Calculated properties

We ran r2SCAN+rVV10 on H2S adsorbed on chlorinated rutile TiO2(110), with 2.6 terminal Cl and 2.6 bridging Cl per nm² (coverage 0.87 per nm², intact) and found that its shortest bond from adsorbate S to surface Ti is 2.69 Å, its S-H(ads)···O hydrogen bond length (shortest, H···O) is 2.24 Å and its largest S-H bond length change upon adsorption is 0.011 Å.
When EtSH adsorbed on bare TiN(111), ending in Ti (coverage 1.08 per nm², intact) is calculated with r2SCAN+rVV10 (remark: the slab's magnetism is unchecked; the slab's magnetism is probably much exaggerated; at best metastable, as a reacted form is lower in r2SCAN+rVV10), the shortest bond from adsorbate S to surface Ti is 2.43 Å, the largest S-H bond length change upon adsorption is 0.031 Å and the largest S-C bond length change upon adsorption is 0.031 Å.